Simulation summary

Crystal, Symmetry, Functional, ρλ figure of merit for c-axis transport [10⁻¹⁶ Ω m²]
Pt2Al3, P-3m1, DFT-r2SCAN, 28.91
Ru-Cu-Al compound RuCuAl₄, I422, DFT-PBEsol, 16.32